DFT results

With PET-OMat-S (machine-learned potential), we obtain for CdSnO<sub>3</sub> (No. 167) a volume of 12.9 Å^3/atom.

Calculations on HfTaWMo (Cmm2) with PBEsol yield an electrical resistivity at 300 K of 15.6 μΩ·cm.

With HSE06, we obtain for NbWV4 (F-43m) an enthalpy of formation of -0.14 eV/atom.

Calculations on Ca3NbO4 (P2/c) (on the lattice of Ca3VO4) with r2SCAN yield an average nearest-neighbour interatomic distance of 2.292 Å and a mean bond length between the Nb site and its 6 nearest neighbours of 2.294 Å.